DFT results

AuLaBaS₃ in #63 was studied in r2SCAN (remark: without LO-TO splitting), where its top zone-centre optical mode equals 276 1/cm.
Within r2SCAN, Be₄SO₃ in #38 ((001) biaxial strain, ε = +2%) (remark: without LO-TO splitting) is found to have a top zone-centre optical mode of 894 1/cm.
Within PBEsol, ScYAuAg in F-43m (remark: without LO-TO splitting) is found to have a top zone-centre optical mode of 184 1/cm.
TeP2O6F2 in P-3 (-1% biaxial strain in the (0001) plane) was studied in r2SCAN+D3(BJ) (remark: without LO-TO splitting), where its top zone-centre optical mode equals 1071 1/cm.
AlZnNi₄Zr₂ in #164 was studied in PBEsol (remark: without LO-TO splitting), where its top zone-centre optical mode equals 359 1/cm.
GeTe₂ in #43 was studied in PET-OMat-S+D3(BJ) (machine-learned potential) (remark: without LO-TO splitting), where its top zone-centre optical mode equals 248 1/cm.
Within r2SCAN+D3(BJ), VSeCl in #12 (remark: doubtful: it relaxed to a cell whose proportions differ from the given one's by over 8%; without LO-TO splitting) is found to have a top zone-centre optical mode of 346 1/cm.
ordered AlP₀.₄Sb₀.₆ in #44 was studied in PET-MAD-S 1.6 (machine-learned potential) (remark: without LO-TO splitting), where its top zone-centre optical mode equals 418 1/cm.